Simulation summary

HSE06 ΔSCF on r2SCAN+rVV10 geometries run on bare amorphous Al₂O₃ substrate, surface Al atom (bonded to 5 O; 2.4 Å below the adsorbate-free surface's top heavy atom) beside intact adsorbed acetic acid, coverage 0.90 × 10¹⁴ cm⁻² (remark: one small patch, and a learned potential made the glass; at best metastable, as a reacted form is lower) finished: Al 2p3/2 BE shift from the substrate signal = 0.18 eV
PBEsol ΔSCF on r2SCAN+rVV10 geometries run on clean AlN(101̄0), surface Al atom (bonded to 3 N, and to N of the adsorbate; 0.1 Å above the adsorbate-free surface's top heavy atom; one of 2 alike) beside intact adsorbed Hf(NEtMe)4, coverage 0.59 × 10¹⁴ cm⁻² (remark: its lab check passed, but had no case like this; partly dissociated, with a bond stretched by over 18%; at best metastable, as a reacted form is lower) finished: Al 2p3/2 BE shift from the substrate signal = -0.17 eV
PBEsol ΔSCF on r2SCAN+rVV10 geometries run on clean NiAl(110), surface Al atom (bonded to 6 Ni and 2 Al, and to Cl of the adsorbate; 0.1 Å above the adsorbate-free surface's top heavy atom) beside intact adsorbed WOCl4, coverage 1.08 × 10¹⁴ cm⁻² (remark: its lab check passed, but had no case like this; partly dissociated, with a bond stretched by over 18%) finished: Al 2p3/2 BE shift from the substrate signal = 0.37 eV